Fr3Ag2Br7 (I4/mmm)
functional: HSE06 hybrid DFT
calculated band gap E_g: 0.00 eV